First-principles data

HfO2(-111) (monoclinic, hydroxylated, terminal OH 2.3/nm², bridging OH 2.3/nm²), reaction O-H* + Hf(NMe2)4 → O-Hf(NMe2)3* + HNMe2 (Hf(NMe2)4 = tetrakis(dimethylamido)hafnium) at a full inhibitor layer of aniline (bound by aniline + OH* → C6H6N* + H2O; 4.6 per nm²), less one molecule per cell,, surface cell area 1.31 nm² by HSE06-D3(BJ)//r²SCAN+rVV10 (remark: not checked against measurements; a higher saddle may lie on the way; from a constrained structure, not a true saddle) => TS energy relative to separated reactants 2.91 eV, reaction barrier from the adsorbed state 3.71 eV, change in transition-state energy on inhibition, inhibited minus uninhibited, most favourable site on each surface 5.79 eV
bare TiN(100), reaction C6H13S* + H2 → HexSH + H* at a full inhibitor layer of hexanethiol (bound by HexSH → C6H13S* + ½ H2; 5.6 per nm²), 1.78 nm² cell by r²SCAN+rVV10 (remark: this method missed its lab check on layers' densities and losses; a higher saddle may lie on the way) => TS energy relative to separated reactants 1.14 eV, largest on-path barrier, referenced to a local minimum along the path 0.74 eV
clean Ru(0001), reaction Ru(EtCp)(dmpd) → C14H19Ru* + H* (by C-H scission; Ru(EtCp)(dmpd) = (2,4-dimethylpentadienyl)(ethylcyclopentadienyl)ruthenium) at a full inhibitor layer of ethanol (bound by EtOH → C2H5O* + ½ H2; 5.7 per nm²), less one molecule per cell,, lateral cell area 1.57 nm², under 10 Pa of gas by transition-state theory on r²SCAN+rVV10 (remark: not checked against measurements; the inhibitors move aside, over an unknown barrier; with estimated vibrations) => Arrhenius activation energy at 250 °C, relative to the adsorbed state 1.11 eV, lg(A/s⁻¹) for the forward reaction of the adsorbed reactant, T = 250 °C 14.0, log10 of the rate constant from the adsorbed state in s⁻¹ at 250 °C 3.3, lg(k_rev/s⁻¹), T = 250 °C 4.5, lg of the reactive collision probability at the surface at 250 °C -10.4
Si(100)-(2×1), with one H on each dimer atom, carrying the product of Si-H* + Ru(dmpd)2 → Si-Ru(dmpd)* + Hdmpd (with further changes of bonds), H2 adsorbed, surface cell area 1.18 nm² by r²SCAN+rVV10 (remark: includes a rearrangement of the surface; the precursor's own reaction is doubtful) => shift in the slab cell's dipole moment caused by adsorption (positive end towards vacuum counted as positive) -0.13 e Å, ΔZPE for adsorption 0.17 eV, ΔS_ads^harm at 250 °C, 1 bar -125 J/(mol K)
clean Cu(111), reaction [C4H9S]* + Ru(C6H6)(chd) → [C4H9S]Ru(C6H6)* + chd (Ru(C6H6)(chd) = (benzene)(1,3-cyclohexadiene)ruthenium) at a full inhibitor layer of butanethiol (bound by BuSH → C4H9S* + ½ H2; 6.1 per nm²), less one molecule per cell,, surface cell area 1.48 nm² by optB88-vdW//r²SCAN+rVV10 (remark: not checked against measurements; from a constrained structure, not a true saddle; its electronic state is in doubt) => TS energy relative to separated reactants 3.49 eV, reaction barrier from the adsorbed state 4.26 eV
amorphous SiO2 with 4.1 OH per nm², bis(ethylcyclopentadienyl)ruthenium adsorbed on a full inhibitor layer of (dimethylamino)dimethyl(octyl)silane (bound by SiMe2(nOct)(NMe2) + H* → SiC10H23* + C2H7N; 2.8 per nm²), less one molecule per cell,, 1.45 nm² cell by ωB97M-V//r²SCAN+rVV10 (remark: not checked against measurements; a better pose may have been missed; one patch of a glass that a learned potential made; the reference layer relaxed to a lower form; the slab has a lower form) => molecular ΔE_ads (negative for binding) -0.98 eV
clean W(110), reaction Hf(NMe2)4 → Hf(NMe2)3* + NMe2* (Hf(NMe2)4 = tetrakis(dimethylamido)hafnium) at a full inhibitor layer of octylphosphonic acid (bound by OctPO3H2 → PC8H18O3* + ½ H2; 5.4 per nm²), surface cell area 1.48 nm² by rev-vdW-DF2//r²SCAN+rVV10 (remark: not checked against measurements; a surface atom is drawn up, over an unknown barrier; from a constrained structure, not a true saddle; its electronic state is in doubt; the inhibitors move aside, over an unknown barrier) => TS energy relative to separated reactants 15.20 eV, reaction barrier from the adsorbed state 15.74 eV, change in transition-state energy on inhibition, inhibited minus uninhibited, most favourable site on each surface 18.20 eV
amorphous Si3N4 with 4.3 NH2 and 4.3 NH per nm², carrying the product of N-H* + Ru(EtCp)(NC4H4) → N-Ru(EtCp)* + pyrrole, reaction Ru(EtCp)* + H2 → RuH(EtCp)* + H* (with that H on an atom that held the fragment), surface cell area 1.16 nm² by ωB97M-V//r²SCAN+rVV10 (remark: not checked against measurements; its edge-sharing tetrahedra may be unusually reactive; one patch of a glass that a learned potential made; the precursor's own reaction is doubtful; the slab has a lower form) => energy change of reaction from isolated reactants to adsorbed products -0.41 eV
a-TiO2 (4.1 OH/nm²) bearing O-MoOCl3* from O-H* + MoOCl4 → O-MoOCl3* + HCl, reaction MoOCl3* + H2 → MoHCl3(OH)*, surface cell area 1.46 nm² by optB88-vdW//r²SCAN+rVV10 (remark: not checked against measurements; one patch of a glass that a learned potential made) => reaction barrier from the adsorbed state 1.79 eV, TS energy relative to separated reactants 1.71 eV, energy change of reaction from isolated reactants to adsorbed products 0.67 eV
clean Mo(110), reaction Mo(CO)6 → Mo(CO)5* + CO* at a full inhibitor layer of 3-hexyne (bound by hexyne → C6H9* + ½ H2; 3.3 per nm²), less one molecule per cell,, surface cell area 1.54 nm² by optB88-vdW//r²SCAN+rVV10 (remark: not checked against measurements; from a constrained structure, not a true saddle; other bonds change too; the inhibitors move aside, over an unknown barrier; the top may be a constrained point on the way into the layer) => TS energy relative to separated reactants -0.28 eV, change in transition-state energy on inhibition, inhibited minus uninhibited, most favourable site on each surface 4.04 eV
amorphous MoO3 with 4.1 OH per nm² (a model of molybdenum's native oxide), carrying the product of Ru(chd)(CO)3 → Ru(chd)(CO)2* + CO, reaction Ru(chd)(CO)2* + H2 → Ru(chd)(CO)(H2)* + CO, surface cell area 1.46 nm² by rev-vdW-DF2//r²SCAN+rVV10 (remark: not checked against measurements; one patch of a glass that a learned potential made; the precursor's own reaction is doubtful) => ΔEr for non-interacting reactants going to non-interacting products 1.24 eV
OH-terminated amorphous Al2O3 (7.2 OH per nm²) carrying O-Ru(C5H5)* formed via O-H* + RuCp2 → O-Ru(C5H5)* + CpH, H2 adsorbed, lateral cell area 1.11 nm², under 10 Pa of gas by transition-state theory on ωB97M-V//r²SCAN+rVV10 (remark: not checked against measurements; a bond of the adsorbed molecule is much longer than in the gas; one patch of a glass that a learned potential made; the slab has a lower form) => log10 of the equilibrium fractional coverage of the molecular (non-dissociated) precursor state at 250 °C, ignoring its reactions -9.5